First-principles data

With r2SCAN, we obtain for InCrSeF2 (P4/mmm) a shortest Cr–F distance of 2.01 Å, a shortest Cr–Se distance of 2.75 Å and a shortest In–Se distance of 2.84 Å.